First-principles data

Within PBE0, Ra2LuTaO6 [R-3m] is found to have an electronic part of the relative permittivity (ε_el) of 4.15, a minimum optical phonon frequency at q = 0 of 65 1/cm and an ω_max(Γ) with LO–TO splitting of 816 1/cm.
Ti3Al2MgO10 [No. 2] was studied in r²SCAN, where its electronic part of the relative permittivity (ε_el) equals 4.68, its minimum optical phonon frequency at q = 0 equals 167 1/cm, its ω_max(Γ) with LO–TO splitting equals 906 1/cm, its lowest polar phonon frequency equals 167 1/cm and its zero-frequency birefringence equals 1.77.
Zr7Ca2O16 [No. 2] was studied in r²SCAN, where its electronic part of the relative permittivity (ε_el) equals 4.56, its minimum optical phonon frequency at q = 0 equals 110 1/cm, its ω_max(Γ) with LO–TO splitting equals 752 1/cm and its mean infrared-active phonon frequency equals 213 1/cm.
Within r²SCAN, MgCs2Te2 [No. 36] is found to have an electronic part of the relative permittivity (ε_el) of 4.31.
Within r2SCANh, TiGeWO6 [Cc] is found to have an electronic part of the relative permittivity (ε_el) of 5.91, a minimum optical phonon frequency at q = 0 of 79 1/cm and an ω_max(Γ) with LO–TO splitting of 1002 1/cm.
Within r²SCAN, 27R-SiC is found to have an electronic part of the relative permittivity (ε_el) of 6.62, a minimum optical phonon frequency at q = 0 of 103 1/cm, an ω_max(Γ) with LO–TO splitting of 978 1/cm and a mean infrared-active phonon frequency of 796 1/cm. When SiC (phase not stated) is measured, the electronic permittivity is 6.7 (approximate).
Within r²SCAN, Hf4Cr3Ag2Si3O24 [No. 1] is found to have an electronic part of the relative permittivity (ε_el) of 3.84, a minimum optical vibrational frequency of 32 1/cm, an ω_max(Γ) with LO–TO splitting of 1115 1/cm, a maximum principal-axis Born charge Z* for Hf of 7.70 e and a maximum principal refractive index n_max of 2.00.
Ta2RuO6 [No. 136] was studied in r²SCAN, where its electronic part of the relative permittivity (ε_el) equals 8.04, its minimum optical vibrational frequency equals 27 1/cm, its ω_max(Γ) with LO–TO splitting equals 852 1/cm, its maximum principal refractive index n_max equals 3.07 and its maximum principal-axis Born charge Z* for Ta equals 9.91 e.
Within r2SCAN0, Na4Hf3O7(O2) [P212121] is found to have an electronic part of the relative permittivity (ε_el) of 2.99, a minimum optical phonon frequency at q = 0 of 36 1/cm and an ω_max(Γ) with LO–TO splitting of 1055 1/cm.
Zn2NCl [Pna21] was studied in r²SCAN, where its electronic part of the relative permittivity (ε_el) equals 4.34, its minimum optical phonon frequency at q = 0 equals -8 1/cm and its ω_max(Γ) with LO–TO splitting equals 765 1/cm.
WTe2O7 [No. 31] was studied in r²SCAN, where its electronic part of the relative permittivity (ε_el) equals 4.23.
Within r2SCAN0, K2PbF6 [P-3m1] is found to have an electronic part of the relative permittivity (ε_el) of 2.09, a minimum optical phonon frequency at q = 0 of -59 1/cm and an ω_max(Γ) with LO–TO splitting of 558 1/cm.
Within r2SCAN+U, VTaO5 [No. 62] is found to have an electronic part of the relative permittivity (ε_el) of 4.82.
TaO(AsO4) [C2] was studied in r²SCAN, where its electronic part of the relative permittivity (ε_el) equals 4.14, its minimum optical phonon frequency at q = 0 equals 130 1/cm, its ω_max(Γ) with LO–TO splitting equals 1003 1/cm and its mean infrared-active phonon frequency equals 202 1/cm.
AcPSe3 [No. 11] was studied in r2SCANh, where its electronic part of the relative permittivity (ε_el) equals 7.29, its minimum optical phonon frequency at q = 0 equals 39 1/cm and its ω_max(Γ) with LO–TO splitting equals 387 1/cm.
HfCs2F6 [No. 164] was studied in r2SCAN0, where its electronic part of the relative permittivity (ε_el) equals 2.14, its minimum optical phonon frequency at q = 0 equals 56 1/cm and its ω_max(Γ) with LO–TO splitting equals 595 1/cm.
Within PBE0, Ca2Ti3O8 [C2/m] is found to have an electronic part of the relative permittivity (ε_el) of 4.05, a minimum optical phonon frequency at q = 0 of 88 1/cm and an ω_max(Γ) with LO–TO splitting of 778 1/cm.
WMgHoLiN4 [No. 7] was studied in r²SCAN, where its electronic part of the relative permittivity (ε_el) equals 5.24, its minimum optical phonon frequency at q = 0 equals 82 1/cm, its ω_max(Γ) with LO–TO splitting equals 895 1/cm and its mean infrared-active phonon frequency equals 287 1/cm.
AlMgBiS4 [No. 126] was studied in r²SCAN, where its electronic part of the relative permittivity (ε_el) equals 7.00, its minimum optical phonon frequency at q = 0 equals 25 1/cm, its ω_max(Γ) with LO–TO splitting equals 475 1/cm, its lowest polar phonon frequency equals 32 1/cm and its zero-frequency birefringence equals 2.84.
Within r²SCAN, Li2O2 [No. 189] is found to have an electronic part of the relative permittivity (ε_el) of 2.75, a minimum optical vibrational frequency of 106 1/cm, an ω_max(Γ) with LO–TO splitting of 883 1/cm and a Pekar factor 1/ε_∞ − 1/ε_0 of 0.245.
Within r2SCANh, WNbLiO6 [No. 146] is found to have an electronic part of the relative permittivity (ε_el) of 3.91, a minimum optical phonon frequency at q = 0 of 164 1/cm and an ω_max(Γ) with LO–TO splitting of 901 1/cm.
SmFeO3 [R3c] was studied in HSE06, on the structure from r2SCAN+U, where its electronic part of the relative permittivity (ε_el) equals 5.09.
GeSiB2As4O13 [No. 1] was studied in HSE06, where its electronic part of the relative permittivity (ε_el) equals 2.38, its minimum optical phonon frequency at q = 0 equals 18 1/cm and its ω_max(Γ) with LO–TO splitting equals 1447 1/cm.
Within r2SCAN+U, V2O5 [P42/mbc] is found to have an electronic part of the relative permittivity (ε_el) of 4.65, a minimum optical vibrational frequency of -18 1/cm, an ω_max(Γ) with LO–TO splitting of 1094 1/cm, a maximum principal refractive index n_max of 2.31 and a maximum principal-axis Born charge Z* for V of 7.95 e. Measurements on V2O5 (Pmmn) find an electronic permittivity of 4.